Calculated properties

binary-encounter-Bethe (BEB) theory on G0W0 levels//ωB97X-D3(BJ) run on gaseous CrO2(OiPr)2, name: diisopropoxodioxochromium (remark: not checked against measurements) finished: 12 eV total electron ionisation (EI) cross-section = 0.314 Å², 15 eV total electron ionisation (EI) cross-section = 2.30 Å², 20 eV total electron ionisation (EI) cross-section = 7.82 Å², 30 eV total electron ionisation (EI) cross-section = 16.3 Å², 50 eV total electron ionisation (EI) cross-section = 24.1 Å², 70 eV total electron ionisation (EI) cross-section = 26.3 Å²
binary-encounter-Bethe (BEB) theory on G0W0 levels//ωB97X-D3(BJ) run on gaseous WO2I2, name: diiododioxotungsten (remark: not checked against measurements) finished: 12 eV total electron ionisation (EI) cross-section = 0.799 Å², 15 eV total electron ionisation (EI) cross-section = 3.40 Å², 20 eV total electron ionisation (EI) cross-section = 7.68 Å², 30 eV total electron ionisation (EI) cross-section = 13.0 Å², 50 eV total electron ionisation (EI) cross-section = 16.7 Å², 70 eV total electron ionisation (EI) cross-section = 17.2 Å²